Computed values

GaSi2PO2N4 [P1] was studied in r2SCAN, where its density equals 3.42 g/cm³, its energy above competing phases equals 48 meV/atom and its cohesive energy equals 5.45 eV/atom.

Within r2SCAN, PtIrW [Imm2] is found to have a logarithmic mean energy of the phonons that couple in r2SCAN of 14.6 meV, a London penetration depth without defects in r2SCAN of 38 nm, a coherence length without defects in r2SCAN of 516 nm, a spread of the superconducting gap over the Fermi surface in r2SCAN of 85 % and a product of λ and the phonons' mean square energy in r2SCAN of 124 meV².

Y4CuTe4 [Pnma] was studied in r2SCAN, where its bulk modulus equals 57 GPa.

sinoite (disilicon dinitride oxide) (temperature: 300) was studied in HSE06, where its lattice thermal conductivity along c at 300 K by the Boltzmann equation in HSE06 equals 98.92 W/(m K).

Bi2CdCs4 [R-3m] (temperature: 300) was studied in Boltzmann equation in PET-MAD, on a structure that the potential relaxed and DFT didn't, where its mean lattice thermal conductivity at 300 K by the Boltzmann equation in a learned potential equals 0.25 W/(m K), its lattice thermal conductivity in its best direction at 300 K by the Boltzmann equation in a learned potential equals 0.26 W/(m K), its lattice thermal conductivity in its worst direction at 300 K by the Boltzmann equation in a learned potential equals 0.22 W/(m K), its ratio of the best direction's lattice thermal conductivity to the worst's at 300 K by the Boltzmann equation in a learned potential equals 1.17, its mean lattice thermal conductivity with one isotope of each element at 300 K by the Boltzmann equation in a learned potential equals 0.25 W/(m K) and its mean width of the phonons, as a share of their frequency, at 300 K by the Boltzmann equation in a learned potential equals 7.01 %.

Au2Li4Te3 [P-3m1] was studied in r2SCAN+D4, where its bulk modulus equals 40 GPa.

Bi3NbO7 [P-1] was studied in r2SCANh, where its volume equals 14.8 Å³ per atom.

Within PBEsol, Y4N3 [I-43m] is found to have an energy of formation of -1.60 eV per atom.

Within r2SCAN, BaRu2B2 [I4/mmm] is found to have an energy above competing phases of -43 meV/atom and a states at Fermi level of 0.48 per eV per atom.

Ti3HfN4 [Pm-3m] was studied in r2SCAN, where its spin polarisation of the current, negative for the minority spin equals 0.00 %, its lowest plasma frequency of any direction equals 7.35 eV, its highest plasma frequency of any direction equals 7.35 eV, its resistivity times mean free path equals 6.7 10⁻¹⁶ Ω m², its resistivity times mean free path, along the best axis equals 6.7 10⁻¹⁶ Ω m² and its resistivity times mean free path, along the worst axis equals 6.7 10⁻¹⁶ Ω m².

Sn3SeS2 [Pnma] was studied in r2SCAN+rVV10, where its net moment equals 0.00 μB per atom.

CdZnAl4O8 [F-43m] (wavelength: 213, thickness: 1000, diameter: 30, bias: 2, gap: HSE06, bands: semilocal) was studied in HSE06, with r2SCAN's spin-orbit correction, where its computed band gap in the photodiode equals 5.05 eV.